Computed values

MACE-MPA-0 (machine-learned potential) gives Ba₂LaZrO₆ (C2/m) (under uniaxial strain of -0.8% in the [010] direction) a lowest optical phonon at the zone centre (negative if imaginary) of 47.42 cm⁻¹.
GGA-PBEsol gives GaBiO₄ (Cmmm) (under +6.75% shear between [100] and [001]) an energy relative to the unstrained cell of 9.798 meV/atom and a shear stress of 3.927 GPa.
LDA gives TaW₄Mo (Pm) a density of states within about 0.4 eV of the Fermi level of 0.438 states/eV per atom.
GGA-PBEsol predicts that palladium silicide (P6̄2m) (remark: without LO-TO splitting) has a highest zone-center phonon of 368 cm⁻¹.